Computed values

rVV10 run on ordered InSe0.5S0.5 (space group Imm2, #44), isolated sheet, 1 ML finished: electron affinity = 4.83 eV
BEEF-vdW run on RbInW2O8 (space group P-3m1, #164), Ta atom occupying a W lattice site, on 1 of 6 sublattice sites finished: total spin magnetic moment of the cell = 1 μB, largest atomic spin magnetic moment = 0.449 μB
AM05 run on VMo8 (space group I4/mmm, #139) finished: density of states within about 0.2 eV of the Fermi energy = 0.556 states/eV per atom
r2SCAN+D3(BJ)-ATM run on SrSnP2O8 (space group P-3, #147), neutral H in an interstitial position, supercell of 36 atoms finished: total spin magnetic moment of the cell = 1 μB, largest atomic spin magnetic moment = 0.255 μB